Calculations on HfTaW2Mo4 [P4/mmm] with PET-MAD-S 1.6 (machine-learned potential) yield an atomic volume of 16.5 Å3/atom.